C18H14Cl2OTi (P-1); r2SCAN + spin-orbit coupling; spin-splitting energy ΔE (VB) 0.00 meV; linear-in-k valence-band spin-splitting parameter 0.00 eV Å; CB spin splitting 0.00 meV; conduction-band spin-splitting constant α 0.00 eV Å
Sr2AcPaN4 (P2/m); r2SCAN + spin-orbit coupling; spin-splitting energy ΔE (VB) 0.00 meV; linear-in-k valence-band spin-splitting parameter 0.00 eV Å; CB spin splitting 0.00 meV; conduction-band spin-splitting constant α 0.00 eV Å
Ba2MgAl2Sb4 (C2/m); r2SCAN + spin-orbit coupling; spin-splitting energy ΔE (VB) 0.00 meV; linear-in-k valence-band spin-splitting parameter 0.00 eV Å; CB spin splitting 0.00 meV; conduction-band spin-splitting constant α 0.00 eV Å
CsBa2I5 (Immm); r2SCAN + spin-orbit coupling; spin-splitting energy ΔE (VB) 0.00 meV; linear-in-k valence-band spin-splitting parameter 0.00 eV Å; CB spin splitting 0.00 meV; conduction-band spin-splitting constant α 0.00 eV Å
Ba2CaCrO6 (Fm-3m); r2SCAN + spin-orbit coupling; spin-splitting energy ΔE (VB) 0.00 meV; linear-in-k valence-band spin-splitting parameter 0.00 eV Å; CB spin splitting 0.00 meV; conduction-band spin-splitting constant α 0.00 eV Å
KNa2BO3 (Pmmn); r2SCAN + spin-orbit coupling; spin-splitting energy ΔE (VB) 0.00 meV; linear-in-k valence-band spin-splitting parameter 0.00 eV Å; CB spin splitting 0.00 meV; conduction-band spin-splitting constant α 0.00 eV Å
Cs3NaPt2(CN)8·3H2O (C2/c); r2SCAN + spin-orbit coupling; spin-splitting energy ΔE (VB) 0.00 meV; linear-in-k valence-band spin-splitting parameter 0.00 eV Å; CB spin splitting 0.00 meV; conduction-band spin-splitting constant α 0.00 eV Å
Ba2CdUO6 (Fm-3m); r2SCAN + spin-orbit coupling; spin-splitting energy ΔE (VB) 0.00 meV; linear-in-k valence-band spin-splitting parameter 0.00 eV Å; CB spin splitting 0.00 meV; conduction-band spin-splitting constant α 0.00 eV Å